DFT results

We ran DFT-PBEsol on monoclinic Ba3BiCl3Sb2Sr3 [Cm, #8] (remark: doubtful) and found that its static k value is 19.